Simulation summary

Crystal; Space group; Case; Theory; Result
BAs; F-43m; in tension along [210], other stresses relaxed; r2SCAN; "volume change (at 15% tensile strain) 11.1 %; volume change (at 17.5% tensile strain) 12.8 %; volume change (at 20% tensile strain) 14.3 %; volume change (at 22.5% tensile strain) 15.8 %; volume change (at 25% tensile strain) 17.1 %; volume change (at 27.5% tensile strain) 17.9 %"
WC; P-6m2; structure type WC, shear plane (10-10), shear direction [0001], other σij = 0; r2SCAN; "volume change (at 1.4% shear strain) 0.0 %; volume change (at 3.5% shear strain) 0.1 %; volume change (at 7% shear strain) 0.4 %; volume change (at 10.5% shear strain) 1.0 %; volume change (at 12.2% shear strain) 1.3 %; volume change (at 14% shear strain) 1.7 %"